Simulation summary

## ScHf2N (scandium hafnium nitride) in No. 12
r2SCAN meta-GGA results
volumetric mass density: 10.17 g cm⁻³
signed distance to the hull of all other phases (positive above): 12 meV atom⁻¹
cohesion energy: 6.47 eV per atom
density of states at the Fermi energy: 0.38 per eV per atom

## Ga2SiS5 in No. 36
r2SCAN+rVV10 results
volumetric mass density: 3.19 g cm⁻³
signed distance to the hull of all other phases (positive above): 14 meV atom⁻¹
cohesion energy: 4.06 eV per atom